DFT results

We ran r²SCAN+SOC on LuAlSi (Cmcm) (r2SCAN structure, axes a < c < b) and found that its ballistic conductance per unit area across the (111) plane is 0.454 ×10¹⁵ S/m². We ran r²SCAN+SOC on RhBe (Pm-3m) (remark: not checked against measurements) and found that its ballistic conductance per unit area across the (001) plane is 1.36 ×10¹⁵ S/m², its ballistic conductance per unit area across the (110) plane is 1.38 ×10¹⁵ S/m², its ballistic conductance per unit area across the (111) plane is 1.39 ×10¹⁵ S/m² and its orientation-averaged ballistic conductance per unit area is 1.38 ×10¹⁵ S/m². We ran TASK on titanium aluminium carbide 312 MAX phase (remark: not checked against measurements) and found that its ballistic conductance per unit area across the (0001) plane is 0.166 ×10¹⁵ S/m², its ballistic conductance per unit area across the (10-10) plane is 0.448 ×10¹⁵ S/m², its ballistic conductance per unit area across the (11-20) plane is 0.434 ×10¹⁵ S/m², its ballistic conductance per unit area across the (10-11) plane is 0.445 ×10¹⁵ S/m² and its orientation-averaged ballistic conductance per unit area is 0.369 ×10¹⁵ S/m². When SnNb$_{3}$S$_{6}$ (P6$_{3}$/mcm) (r2SCAN-relaxed structure) is calculated with r2SCAN, the ballistic conductance per unit area across the (0001) plane is 0.0476 ×10¹⁵ S/m², the ballistic conductance per unit area across the (10-10) plane is 0.250 ×10¹⁵ S/m², the ballistic conductance per unit area across the (11-20) plane is 0.250 ×10¹⁵ S/m² and the ballistic conductance per unit area across the (10-11) plane is 0.237 ×10¹⁵ S/m². We ran LAK on Ru2Si (Pnma) (remark: not checked against measurements) and found that its ballistic conductance per unit area across the (111) plane is 0.637 ×10¹⁵ S/m² and its orientation-averaged ballistic conductance per unit area is 0.604 ×10¹⁵ S/m². We ran r²SCAN+SOC on Sr$_{2}$Pd$_{3}$P$_{3}$ (Immm) (relaxed using the r2SCAN functional, a the shortest axis and c the longest) and found that its ballistic conductance per unit area across the (111) plane is 0.320 ×10¹⁵ S/m². When LuNiSi$_{2}$ (Cmcm) (r2SCAN-relaxed structure, a < c < b) is calculated with r2SCAN, the ballistic conductance per unit area across the (111) plane is 0.559 ×10¹⁵ S/m². When BaAu$_{2}$In$_{2}$ (Pnma) (r2SCAN-relaxed structure, b < a < c) is calculated with LAK, the ballistic conductance per unit area across the (001) plane is 0.289 ×10¹⁵ S/m², the ballistic conductance per unit area across the (100) plane is 0.324 ×10¹⁵ S/m², the ballistic conductance per unit area across the (010) plane is 0.469 ×10¹⁵ S/m², the ballistic conductance per unit area across the (110) plane is 0.451 ×10¹⁵ S/m², the ballistic conductance per unit area across the (101) plane is 0.322 ×10¹⁵ S/m² and the ballistic conductance per unit area across the (011) plane is 0.453 ×10¹⁵ S/m². We ran r2SCAN on LaPdCd2 (Cmcm) (r2SCAN structure, axes a < c < b) and found that its ballistic conductance per unit area across the (111) plane is 0.402 ×10¹⁵ S/m². When ScGe$_{2}$ (scandium digermanide) (Cmcm) is calculated with HSE06 (remark: not checked against measurements), the ballistic conductance per unit area across the (001) plane is 0.709 ×10¹⁵ S/m², the ballistic conductance per unit area across the (100) plane is 0.595 ×10¹⁵ S/m², the ballistic conductance per unit area across the (010) plane is 0.437 ×10¹⁵ S/m², the ballistic conductance per unit area across the (110) plane is 0.589 ×10¹⁵ S/m², the ballistic conductance per unit area across the (101) plane is 0.633 ×10¹⁵ S/m² and the ballistic conductance per unit area across the (011) plane is 0.704 ×10¹⁵ S/m². When HfV$_{2}$H$_{4}$ (I4$_{1}$/a) (r2SCAN-relaxed structure) is calculated with HSE06, the ballistic conductance per unit area across the (001) plane is 0.410 ×10¹⁵ S/m², the ballistic conductance per unit area across the (100) plane is 0.530 ×10¹⁵ S/m², the ballistic conductance per unit area across the (110) plane is 0.523 ×10¹⁵ S/m², the ballistic conductance per unit area across the (101) plane is 0.516 ×10¹⁵ S/m² and the ballistic conductance per unit area across the (111) plane is 0.523 ×10¹⁵ S/m². When La$_{3}$Pd$_{4}$Zn$_{4}$ (Immm) (relaxed using the r2SCAN functional, a the shortest axis and c the longest) is calculated with r²SCAN+SOC, the ballistic conductance per unit area across the (111) plane is 0.479 ×10¹⁵ S/m².